| crystal | space group | functional | result |
|---|---|---|---|
| Mg8GeSi3O16 | Cm, #8 | AFQMC on the volume (with the RPA's size correction) | AFQMC bulk modulus 166 GPa; V_AFQMC 9.81 Å^3/atom; relative AFQMC correction to the equilibrium volume 0.4 % |
| MgBe3SiB3P3O18 | P-6c2, #188 | HSE06 | magnetic moment per atom 0.00 μB per atom |